Crystal; Symmetry; Theory; Theoretical band-gap energy [eV]
Sr23SiO24; Pm; hybrid DFT (HSE06); 2.1
Cs1 Li17 Nb18 O36; P-3; DFT (PBEsol); 0.2